First-principles data

monoclinic La7Pt4Ru (space group Cm, No. 8), substitutional Ni on the Pt site (Ni_Pt) (site 4 of 4), 1 in 12 by r2SCAN => ΔE_sub 2.17 eV